| Crystal | Symmetry | Case | Method | Remark | Maximum host-atom displacement Δr_max [angstrom] |
|---|---|---|---|---|---|
| gamma-GaSe | No. 160 | neutral selenium interstitial (Se_i), cell size N_atoms = 28 | PBE+D3(BJ) | - | 1.104 |
| Cu2O | No. 67 | neutral lithium interstitial (Li_i), (110)-oriented, in-plane biaxial strain of +2.4%, supercell size 24 atoms | PBE | - | 0.405 |
| GeSi5 | No. 12 | neutral lithium interstitial (Li_i), cell size N_atoms = 36 | LDA | - | 0.071 |
| CdHgSSe | No. 156 | neutral lithium interstitial (Li_i), cell size N_atoms = 36 | r²SCAN | - | 0.270 |
| GaAlSbAs | No. 160 | neutral aluminum interstitial (Al_i), cell size N_atoms = 28 | r²SCAN | - | 2.440 |
| TaNbC2 | No. 164 | neutral nitrogen interstitial (N_i), cell size N_atoms = 32 | PBEsol | - | 0.312 |
| half-Heusler TaRuSb | - | neutral tantalum interstitial (Ta_i), cell size N_atoms = 24 | r²SCAN | - | 0.091 |
| half-Heusler ScNiSb | F-43m | neutral Sb interstitial, 24-atom cell | r²SCAN | - | 0.216 |
| 2H-MoSe2 | No. 194 | neutral selenium interstitial (Se_i), cell size N_atoms = 24 | PBE+D3(BJ) | - | 0.305 |
| GaAl5P6 | No. 8 | neutral hydrogen interstitial (H_i), cell size N_atoms = 36 | PBE | - | 0.475 |
| Hf2ZrTiO8 | No. 121 | neutral vacant oxygen site (VO) (4-fold site), cell size N_atoms = 24 | PBE | - | 0.185 |
| SnSi4C5 | No. 156 | neutral fluorine interstitial (F_i), cell size N_atoms = 30 | PBEsol | - | 0.135 |
| InGaAl4As6 | No. 3 | neutral indium interstitial (In_i), cell size N_atoms = 24 | r²SCAN | - | 2.418 |
| rutile GeO2 | No. 136 | neutral lithium interstitial (Li_i), cell size N_atoms = 24 | PBEsol | - | 0.165 |
| Na3AuS2 | No. 167 | neutral vacant sulfur site (VS), cell size N_atoms = 24 | PBEsol | - | 2.005 |
| spinel NiCr2O4 | No. 227 | neutral oxygen interstitial (O_i), cell size N_atoms = 28 | r²SCAN | - | 1.138 |
| MnZnAl4Te8 | No. 1 | neutral lithium interstitial (Li_i), cell size N_atoms = 28 | PBEsol | - | 0.269 |
| Ga8Te2Se5S | Pm | neutral S interstitial, 32-atom cell | PBE+D3(BJ) | - | 1.238 |
| CuMnSb | No. 119 | neutral oxygen interstitial (O_i), cell size N_atoms = 24 | PBEsol | - | 0.440 |
| GaBPAs | No. 160 | neutral phosphorus interstitial (P_i), cell size N_atoms = 28 | PBEsol | - | 0.832 |
| MgPbO2 | No. 99 | neutral vacant magnesium site (VMg) (site 1 of 3), cell size N_atoms = 24 | rev-vdW-DF2 | doubtful | 1.402 |
| HfMoN2 | No. 187 | neutral oxygen interstitial (O_i), cell size N_atoms = 36 | PBEsol | - | 0.168 |
| Ba2ScSbO6 | P4/mmm | neutral O interstitial, 40-atom cell | PBE | - | 0.581 |
| C | No. 69 | neutral oxygen interstitial (O_i), cell size N_atoms = 48 | r2SCAN+rVV10 | - | 0.152 |